Computed values

Hf2TiSe6 (R-3), +3% biaxial strain in the (0001) plane, other dimensions held by r²SCAN+D3(BJ) => E(ε) − E(0) 19.40 meV atom⁻¹, average of the two in-plane principal stresses (tension taken as positive) 4.030 GPa
C$_3$Si$_5$ (R3m), uniaxial [0001] strain of +2%, laterally clamped by MACE-MPA-0 (machine-learned potential) => E(ε) − E(0) 3.176 meV atom⁻¹, uniaxial tensile stress (negative in compression) 3.814 GPa